| Compound | Space group | Method | Mean distance from Ta to its 12 nearest neighbours [Å] |
|---|---|---|---|
| orthorhombic Ta₂MoIr₃ | Pmc2₁ | r2SCAN | 2.810 |
| orthorhombic TaMoRhCo | Fmmm | PBEsol | 2.715 |